Simulation summary

Task: estimate the r2SCAN+rVV10 result for a surface Ru atom (bonded to 6 Al and 4 Ru, and to N of the adsorbate; 0.1 Å above the adsorbate-free surface's top heavy atom) beside intact adsorbed aniline on bare RuAl(110) (coverage 1.00 per nm²).
Answer: distance from Ru to its nearest bonded Al neighbour 2.54 angstrom, longest Ru–Al bond length 2.64 angstrom, shortest Ru-Ru bond distance 2.96 angstrom, maximum Ru–Ru bond length 3.04 angstrom and Ru–N(ads) bond length 2.25 angstrom